First-principles data

r2SCAN predicts that an In atom (bonded to 6 O at 2.07 to 2.31 Å) in amorphous In-Zn oxide (In:Zn = 5:1) (defect-free, quenched sample 3) (remark: such values missed their lab check, which had only other elements; a learned potential made the glass) has a ¹¹⁵In quadrupole coupling C_Q (eQV_zz/h) of -238 MHz and an electric field gradient asymmetry parameter of 0.64.

r2SCAN predicts that a Ga atom (with a share of the trapped electrons; neighbours O at 1.88, 1.89 and 1.90 Å; nearest metal Ga at 2.51 Å; 2.52 Å from the defect) at interstitial H (charge -1; as a hydroxyl; nearest metals Zn at 2.5 Å, Ga at 2.5 Å, Ga at 2.5 Å, Ga at 2.6 Å and Ga at 2.8 Å) in amorphous Ga-Zn mixed oxide with a molar Ga-to-Zn ratio of 5:1 (remark: such values missed their lab check; a learned potential made the glass; metals trap two of the electrons; includes a lasting rearrangement of the glass) has a ⁷¹Ga quadrupolar coupling constant C_Q of -22.7 MHz and an electric field gradient asymmetry parameter of 0.22.

optB88-vdW//rev-vdW-DF2 predicts that BH2* on Mo(110) at an acac precoverage of 2.3 nm⁻² (1.75 nm² cell, acac: acetylacetonate) (remark: the same calculation in rev-vdW-DF2 missed its lab check on clean surfaces; the layer rearranges into a higher form than its reference, and a lower one may exist; the layer has a lower arrangement that the search missed) has an E_f (vs. BH3(g), H2(g)) of -2.02 eV.

HSE06 predicts that the complex formed by a native gallium interstitial and a substitutional carbon impurity at the oxygen site in β-Ga2O3 in C2/m (in its lowest form at each charge) (remark: not checked against measurements) has a minimum principal component of the elastic dipole tensor, charge state +3, Fermi level at the valence band maximum (positive for expansion) of 15.1 eV, an intermediate principal double-force moment of the defect (elastic dipole, positive = expansive), charge +3, Fermi level at the top of the valence band of 25.7 eV and a largest eigenvalue of the defect force-dipole tensor at charge +3, with the Fermi level at the valence band edge (positive when the defect expands the lattice) of 28.8 eV.

r2SCAN predicts that the Cl–Cl complex, with each Cl sitting off-centre in its own Ru vacancy, in hexagonal Ru in P63/mmc (96-site supercell, 4.21 Å apart, on lattice sites 4.27 Å apart, sharing no host neighbours, each Cl beside 3 Ru) has a change in total relaxation volume on association of the two defects of 0.7 Å³, a maximum displacement d_max of the host atoms of 0.10 Å, a net Bader charge of chlorine, the lower of its 2 different values of -0.47 e, a Bader charge on Cl (higher of 2 distinct values) of -0.46 e, a shortest Cl-Ru interatomic distance, lower of 2 distinct values of 2.26 Å and a shortest Cl-Ru interatomic distance, higher of 2 distinct values of 2.29 Å.

rev-vdW-DF2 gives H loss from Si3H8* to give SiH3SiHSiH3* and H* on the Si-terminated (10-12) facet of NbSi2 already carrying 6.5 Br adatoms per nm² (1.53 nm² cell) (remark: this method missed its lab check on clean surfaces' barriers; the surface itself rearranges; the layer rearranges into a higher form than its reference, and a lower one may exist; the barrier may be far too high, as the top wasn't joined to the reactant; getting through the layer probably has a higher barrier; no saddle, as the path falls straight to the products) an apparent activation energy along the proposed path, relative to the reactant in the gas phase of 0.52 eV.

HSE06 predicts that a gold interstitial defect in beta-SiC (remark: a lower state may be missing; spin-orbit coupling matters here, and is left out; less sure for a partly filled d or f shell; the guest may have taken a host atom's site; this method missed its lab check) has a (2+/1+) level relative to the valence band maximum of 0.59 eV and a (2+/1+) level's depth below the conduction band minimum of 1.64 eV.

PBEsol ΔSCF on r2SCAN+rVV10 geometries gives a C atom (in C2H5Zn; bonded to 2 H, C and Zn) of reacted ZnEt2 (split into C2H5Zn (on O) and C2H5 (on Al)) on bare amorphous Al2O3 (coverage 0.90 per nm²) (remark: its lab check passed, but had no case like this; one small patch, and a learned potential made the glass; other products may be lower) a BE(C 1s) relative to E_vac of the surface prior to adsorption (single-line experimental calibration) of 289.47 eV.

r2SCAN+rVV10 gives an MFM capacitor of wurtzite-structure Al0.67Sc0.33N (0001) on W(110) and under Al(111), with the electrodes shorted (8 cation planes thick, ordered alloy with zigzag chains of the rarer cation, bcc W and fcc Al strained to fit the film, abrupt single-domain model, polarized toward the top interface, at the interface that the polarization points toward) (remark: not checked against measurements) an interface distance d from the film's terminal cations to the electrode's first atomic layer of 2.69 Å, a buckling of the interfacial electrode plane of 0.06 Å, an area-normalized Bader charge of the adjacent half-electrode of -2.97 e/nm², a mean QTAIM charge of the outermost N atoms in the film of -2.24 e and a maximum protrusion of film nitrogen beyond the film's outermost cations of -0.51 Å.

rev-vdW-DF2 gives Al/Ni-terminated NiAl(110) with N in a subsurface interstitial position (the most weakly bound atom of an adsorbed layer of 5.7 N atoms/nm² (4 per cell), with the others left on the surface, most stable site up to 2.15 Å deep) (remark: this method missed its lab check on pure metals) a ΔE relative to on-surface N of 0.38 eV.

RPBE//rev-vdW-DF2 predicts that the reaction Cu(hfac)2* → Cu(CF3C(O)CC(CF3)O)(hfac)* + H* on Al-terminated θ-CuAl2(001) precovered with 10.9 H per nm² (1.83 nm² cell, hfac: hexafluoroacetylacetonate) (remark: the surface itself rearranges; the layer rearranges into a higher form than its reference, and a lower one may exist; it may split as it lands; the barrier may be too high, as the path starts above the reactants' lowest state; a lower path, on which other bonds change too, may exist; further bonds break past the saddle) has an activation barrier relative to the adsorbed reactant of 3.39 eV.

HSE06 on r2SCAN geometries gives an O atom (bonded to 1 Ga and 3 Zn at 1.91 to 2.02 Å) in amorphous Ga-Zn mixed oxide with a molar Ga-to-Zn ratio of 2:1 (defect-free, quenched sample 4) (remark: such values missed their lab check; a learned potential made the glass) a ¹⁷O quadrupolar coupling constant C_Q of 2.49 MHz.